Calculated properties

Within WC, the (100) face of barium copper chromium arsenide BaCuCrAs2 (I-4m2, No. 119) (4.1 Å film) is found to have a net magnetic moment of 0.6 μB per atom.
Within N12, intermetallic Co3Cu2Al2(11-20) surface (R3m, No. 160) (6.5 Å film) is found to have a net magnetic moment of 0.7 μB per atom.